Calculations on a free-standing (-111) slab of monoclinic (P21/c) Hf0.5Zr0.5O2 with 6 cation layers (Hf and Zr in alternate planes, bare, doped with 2 La for Hf and 1 O vacancy per 44 Å² cell, dopants in the second cation layer) with r2SCAN+rVV10 (remark: not checked against measurements; includes a move of the O vacancy to the surface) yield an E_sol (from h-La2O3, releasing m-HfO2) of 0.634 eV per La and a change in vacuum-level offset upon doping (face nearer the dopants minus far face) of -0.03 eV.
With r2SCAN+rVV10, we obtain for a free-standing (001) film of 6 cation layers cut from polar orthorhombic (Pca21) HfO2 (polar axis c, 1×2 cell, with 2 × (OH⁻ added on the positive face and H⁺ added on the negative face), doped with 1 La for Hf and 1 F for O per 52 Å² cell, dopants in the outermost cation layer at the polarization's negative face) (remark: not checked against measurements) a solution energy (taking up hexagonal La2O3 and HF and giving off monoclinic HfO2 and H2O) of -2.985 eV per La.